Simulation summary

## C diffusion toward the bulk at the Rh(100) surface, 1.7 C atoms/nm², from its most stable site on the surface to that up to 2.15 Å deep
BEEF-vdW + harmonic transition-state theory on rescaled rev-vdW-DF2 geometries and vibrations results
log10 k (k in s⁻¹) at 200 °C: -5.2
log10 k (k in s⁻¹) at 300 °C: -2.1
log10 k (k in s⁻¹) at 400 °C: 0.2

## gaseous AlCl(NHtBu), name: (tert-butylamido)chloroaluminium
binary-encounter-Bethe (BEB) theory on Hartree-Fock orbitals with an ωB97M-V threshold results
remark: not checked against measurements
Maxwellian electron-impact ionization rate coefficient at Te = 2 eV: 6.1e-16 m³/s
Maxwellian electron-impact ionization rate coefficient at Te = 3 eV: 4.2e-15 m³/s
Maxwellian electron-impact ionization rate coefficient at Te = 5 eV: 2.5e-14 m³/s
Maxwellian electron-impact ionization rate coefficient at Te = 10 eV: 1.3e-13 m³/s